Crystal & Space group & Case & Functional & Remark & Result \\
\hline
Ga2AlBP4 & Amm2 & -1.5% uniaxial strain along [010] & MACE-MPA-0 (machine-learned potential) & - & strain energy Es 1.680 meV atom⁻¹; axial stress under uniaxial loading (tensile positive) -1.950 GPa \\
ScAl5N6 & P-4m2 & +1.6% biaxial strain in the (110) plane & r²SCAN & - & strain energy Es 4.199 meV atom⁻¹; mean in-plane stress σ∥ (positive = tensile) 3.840 GPa \\
stannite-type Cu2CdSnTe4 & - & +0.75% uniaxial strain along [100] & LDA & - & strain energy Es 0.159 meV atom⁻¹; axial stress under uniaxial loading (tensile positive) 0.273 GPa \\
RbK5P2 & P3m1 & +1.5% biaxial strain in the (0001) plane & r²SCAN & - & strain energy Es 1.898 meV atom⁻¹; mean in-plane stress σ∥ (positive = tensile) 0.548 GPa \\
LiHfIrGe & F-43m & +4.5% shear strain between [001] and [110] & LDA & - & strain energy Es 10.43 meV atom⁻¹; τ 5.130 GPa \\
kesterite Ag2ZnSnTe4 & - & +2.25% biaxial strain in the (001) plane & SOGGA & - & strain energy Es 4.161 meV atom⁻¹; mean in-plane stress σ∥ (positive = tensile) 0.960 GPa \\
CdHgZn2Te4 & Cm & -1% uniaxial strain along [100] & Stillinger-Weber (force field) & - & strain energy Es 0.533 meV atom⁻¹; axial stress under uniaxial loading (tensile positive) -0.541 GPa \\
Hg2MgZn3S6 & Cm & +2.25% shear strain between [001] and [010] & r²SCAN & - & strain energy Es 0.770 meV atom⁻¹; τ 0.496 GPa \\
LiMgH3 & R3c & +2.25% shear strain between [11-20] and [1-100] & PET-MAD-S 1.6+D3(BJ) (machine-learned potential) & - & strain energy Es 0.515 meV atom⁻¹; τ 0.792 GPa \\
RbScGeCl6 & P312 & -2.25% biaxial strain in the (10-10) plane, other dimensions held & r²SCAN & doubtful: two programs disagree under PBEsol & strain energy Es 3.664 meV atom⁻¹ \\
Sn2PbGeSe2Te2 & Pm & +1.6% biaxial strain in the (001) plane & r²SCAN+rVV10 & - & strain energy Es 3.351 meV atom⁻¹; mean in-plane stress σ∥ (positive = tensile) 1.096 GPa \\
zinc blende GaAs & - & +3.6% uniaxial strain along [111], other dimensions held & MS2 & - & strain energy Es 13.26 meV atom⁻¹; axial stress under uniaxial loading (tensile positive) 4.983 GPa \\